Formula & System & Functional & Remark & Result \\
\hline
splitting of RuH(PF2)(PF3)* into co-products RuH(PF2)* and PF3* on the (0001) face of ruthenium & - & harmonic transition-state theory on rev-vdW-DF2 & this method missed its lab check on barriers; an earlier saddle may be higher & base-10 logarithm of the forward reaction rate constant in s⁻¹ at 200 °C 8.7; base-10 logarithm of the forward reaction rate constant in s⁻¹ at 300 °C 9.4; base-10 logarithm of the forward reaction rate constant in s⁻¹ at 400 °C 9.9; log₁₀(k_−1/s⁻¹), reverse step, per site with θ = 1 for each reacting adsorbate, T = 300 °C 7.5 \\
reaction AlCpCl* → AlCl* + (Cp)* on Al-terminated Al3Ti(110) & - & harmonic transition-state theory on RPBE//rev-vdW-DF2 & - & base-10 logarithm of the forward reaction rate constant in s⁻¹ at 200 °C 6.8; base-10 logarithm of the forward reaction rate constant in s⁻¹ at 300 °C 7.9; base-10 logarithm of the forward reaction rate constant in s⁻¹ at 400 °C 8.6; log₁₀(k_−1/s⁻¹), reverse step, per site with θ = 1 for each reacting adsorbate, T = 300 °C 9.3 \\
loss of one H atom from adsorbed C2H2 to the Ni/Si-terminated NiSi(111) surface, leaving CHC* and H* & - & harmonic transition-state theory on rev-vdW-DF2 & this method missed its lab check on barriers & base-10 logarithm of the forward reaction rate constant in s⁻¹ at 200 °C -4.7; base-10 logarithm of the forward reaction rate constant in s⁻¹ at 300 °C -1.5; base-10 logarithm of the forward reaction rate constant in s⁻¹ at 400 °C 0.7; log₁₀(k_−1/s⁻¹), reverse step, per site with θ = 1 for each reacting adsorbate, T = 300 °C 3.6; log10 of the reaction probability per incident gas molecule at 300 °C 0.0 \\
reaction Sc(CH3NC(CH3)NCH2)(Me-amd)2* → Sc(Me-amd)2* + CH3NC(CH3)NCH2* on Al/Sc-terminated Al3Sc(111) & Me-amd: N,N'-dimethylacetamidinate & harmonic transition-state theory on RPBE//rev-vdW-DF2 & the barrier may be too low, as DFT didn't follow the whole path & base-10 logarithm of the forward reaction rate constant in s⁻¹ at 200 °C 7.4; base-10 logarithm of the forward reaction rate constant in s⁻¹ at 300 °C 8.3; base-10 logarithm of the forward reaction rate constant in s⁻¹ at 400 °C 8.9; log₁₀(k_−1/s⁻¹), reverse step, per site with θ = 1 for each reacting adsorbate, T = 300 °C 1.1 \\
splitting of CHCHCCHCHCHC* into co-products CCHCHCHC* and C2H2* on the (111) face of rhodium & - & harmonic transition-state theory on rev-vdW-DF2 & this method missed its lab check on barriers & base-10 logarithm of the forward reaction rate constant in s⁻¹ at 200 °C 2.4; base-10 logarithm of the forward reaction rate constant in s⁻¹ at 300 °C 4.4; base-10 logarithm of the forward reaction rate constant in s⁻¹ at 400 °C 5.9; log₁₀(k_−1/s⁻¹), reverse step, per site with θ = 1 for each reacting adsorbate, T = 300 °C 3.0 \\
surface reaction CH2CHCCH_ads → CH2CHCC_ads + H_ads on single-crystal Mo(111) & - & harmonic transition-state theory on r2SCAN+rVV10//rev-vdW-DF2 & the same calculation in rev-vdW-DF2 missed its lab check on barriers & base-10 logarithm of the forward reaction rate constant in s⁻¹ at 200 °C 10.2; base-10 logarithm of the forward reaction rate constant in s⁻¹ at 300 °C 10.7; base-10 logarithm of the forward reaction rate constant in s⁻¹ at 400 °C 11.1; log₁₀(k_−1/s⁻¹), reverse step, per site with θ = 1 for each reacting adsorbate, T = 300 °C 4.9; log10 of the reaction probability per incident gas molecule at 300 °C 0.0 \\
reaction SiH2Cl2* → SiH2Cl* + Cl* on Co/Si-terminated CoSi(100) precovered with 8.5 Cl per nm² & A = 1.17 nm² & harmonic transition-state theory on RPBE//rev-vdW-DF2 & the surface itself rearranges; it may split as it lands; the layer rearranges into a higher form than its reference, and a lower one may exist; the reactant is unbound in this method, so this means little & base-10 logarithm of the forward reaction rate constant in s⁻¹ at 200 °C -34.7; base-10 logarithm of the forward reaction rate constant in s⁻¹ at 300 °C -26.9; base-10 logarithm of the forward reaction rate constant in s⁻¹ at 400 °C -21.4 \\
the reaction HCN* → CH* + N* on Al-terminated RuAl(100) & - & harmonic transition-state theory on rev-vdW-DF2 & this method missed its lab check on barriers & base-10 logarithm of the forward reaction rate constant in s⁻¹ at 200 °C -3.2; base-10 logarithm of the forward reaction rate constant in s⁻¹ at 300 °C -0.2; base-10 logarithm of the forward reaction rate constant in s⁻¹ at 400 °C 1.9; log₁₀(k_−1/s⁻¹), reverse step, per site with θ = 1 for each reacting adsorbate, T = 300 °C 1.5; log10 of the reaction probability per incident gas molecule at 300 °C -4.4 \\
the reaction CHC* → C2* + H* on Co(0001) & - & harmonic transition-state theory on r2SCAN+rVV10//rev-vdW-DF2 & the same calculation in rev-vdW-DF2 missed its lab check on barriers & base-10 logarithm of the forward reaction rate constant in s⁻¹ at 200 °C 1.1; base-10 logarithm of the forward reaction rate constant in s⁻¹ at 300 °C 3.3; base-10 logarithm of the forward reaction rate constant in s⁻¹ at 400 °C 4.9; log₁₀(k_−1/s⁻¹), reverse step, per site with θ = 1 for each reacting adsorbate, T = 300 °C 5.6 \\
the reaction CH2N* → HCN* + H* on Mo/N-terminated β-Mo2N(001) & - & harmonic transition-state theory on r2SCAN+rVV10//rev-vdW-DF2 & the same calculation in rev-vdW-DF2 missed its lab check on barriers & base-10 logarithm of the forward reaction rate constant in s⁻¹ at 200 °C 9.9; base-10 logarithm of the forward reaction rate constant in s⁻¹ at 300 °C 10.5; base-10 logarithm of the forward reaction rate constant in s⁻¹ at 400 °C 10.9; log₁₀(k_−1/s⁻¹), reverse step, per site with θ = 1 for each reacting adsorbate, T = 300 °C 8.6 \\
Ta(CH3)3Cl2* + Al(CH3)2Cl* → Ta(CH3)3Cl* + Al(CH3)2Cl2* step on the (110) surface of Al3Ta with Al termination & - & harmonic transition-state theory on r2SCAN+rVV10//rev-vdW-DF2 & the same calculation in rev-vdW-DF2 missed its lab check on barriers; an adsorbed state has a lower form, perhaps behind a barrier; only an estimate, as no saddle converged; further bonds break past the saddle & log10 of the forward rate constant in site⁻¹ s⁻¹ at 200 °C and unit coverages 1.9; log10 of the forward rate constant in site⁻¹ s⁻¹ at 300 °C and unit coverages 3.9; log10 of the forward rate constant in site⁻¹ s⁻¹ at 400 °C and unit coverages 5.2 \\
decomposition of adsorbed SiIN(C(CH3)(NCH(CH3)2))(CH(CH3)2) to adsorbed SiN(C(CH3)(NCH(CH3)2))(CH(CH3)2) and an adsorbed iodine atom on the Ni termination of δ-Ni2Si(100) (indexed with b < a < c) & - & harmonic transition-state theory on r2SCAN+rVV10//rev-vdW-DF2 & the same calculation in rev-vdW-DF2 missed its lab check on barriers; the barrier may be too low, as DFT didn't follow the whole path & base-10 logarithm of the forward reaction rate constant in s⁻¹ at 200 °C 12.1; base-10 logarithm of the forward reaction rate constant in s⁻¹ at 300 °C 12.1; base-10 logarithm of the forward reaction rate constant in s⁻¹ at 400 °C 12.2 \\